{"compound": "RuB", "system": "film, in (10-10) orientation,, thickness ≈ 12 Å, P substituted for the outermost B", "method": "DFT (PBEsol)", "D(E) averaged from about 0.2 eV below to about 0.2 eV above EF [states/eV per atom]": 0.377}
{"compound": "NiAs-type TiSe", "space_group": "P63/mmc", "system": "Mo substituting for Ti, site fraction 1/18", "method": "TM", "remark": "doubtful: it includes the strain energy of another functional's geometry", "substitution energy E_sub [eV]": 2.12}
{"compound": "hexagonal YPtP (11-20)", "space_group": "P-6m2", "system": "12.2 Å thin film", "method": "r2SCAN meta-GGA", "surface energy [J m-2]": 1.50}
{"compound": "trigonal LiRaFeF6", "space_group": "P312", "method": "r²SCAN+rVV10", "remark": "doubtful: it includes the strain energy of another functional's geometry", "ΔEf [eV atom⁻¹]": -3.28}
{"compound": "monoclinic Ge5S2Se2Te", "space_group": "Cm", "system": "neutral vacant Ge site (next to 4 S, 1 Se and 1 Te), relative to the pure elements, supercell of 30 atoms", "method": "HSE06 hybrid DFT", "remark": "doubtful: it includes the strain energy of another functional's geometry", "energy of formation [eV]": 0.08}
{"compound": "MnZnCr4S8", "space_group": "F-43m", "system": "neutral S vacancy (next to 3 Cr and 1 Zn), 28-atom cell, from the pure elements", "method": "rMS-RPBEl", "remark": "doubtful: it includes the strain energy of another functional's geometry", "energy of formation [eV]": 3.29}
{"compound": "hexagonal YRh3Cu2", "space_group": "P6/mmm", "system": "neutral vacant Y site, calculated in a cell of 36 atoms", "method": "DFT (PBEsol)", "D(E) averaged from about 0.4 eV below to about 0.4 eV above EF [states/eV per atom]": 1.027}
{"compound": "hexagonal Zr2ZnN", "space_group": "P63/mmc", "system": "neutral vacant N site, calculated in a cell of 32 atoms", "method": "r2SCAN meta-GGA", "D(E) averaged from about 0.4 eV below to about 0.4 eV above EF [states/eV per atom]": 0.501}